First-principles data

## amorphous InGaZnO4 (cooled at 270 K/ps), Ga atom (bonded to 5 O; 3.56 Å from the defect) at an O vacancy holding one H (charge +1; as H on metal; the missing O was bonded to 2 In and 2 Zn; nearest metals Zn at 1.7 Å, Zn at 2.0 Å, In at 2.1 Å, In at 3.0 Å and In at 3.5 Å)
LAK on r2SCAN geometries results
remark: such values missed their lab check; a learned potential made the glass
quadrupole coupling C_Q of ⁷¹Ga: 22.7 MHz

## Mo1 Si2 (I4/mmm, #139), C11b phase, pure shear stress on the (011) plane in the [100] direction
GGA-PBEsol results
remark: the same calculation in r2SCAN missed its lab check; in r2SCAN an instability sets in before the peak
ideal shear strength (first peak of the true stress): 27.6 GPa

## diffusion of the Co vacancy along the coincidence interface of B20 CoSi(001) with TiN(001), near-coincidence 4:9 cell, rotated through 0°, TiN layer under -2.4% and -2.4% in-plane strain
GGA-PBEsol results
remark: the same calculation in r2SCAN missed its lab check; an idealized interface; not relaxed in its magnetic state; the interface was relaxed in a higher electronic state
migration barrier (along [100]): 1.89 eV
migration barrier (along [010]): 2.18 eV

## Co(0001) (clean surface), WCl5 adsorbed, in-plane cell area 0.84 nm²
transition-state theory on optB88-vdW//r2SCAN+rVV10 results
remark: not checked against measurements; its electronic state is in doubt
Arrhenius activation energy of molecular desorption (250 °C): 3.60 eV
log10 of the rate constant of molecular desorption in s⁻¹ (150 °C): -24.8
log10 of the rate constant of molecular desorption in s⁻¹ (250 °C): -16.6
log10 of the rate constant of molecular desorption in s⁻¹ (350 °C): -11.1
log10 of the rate constant of molecular desorption in s⁻¹ (450 °C): -7.1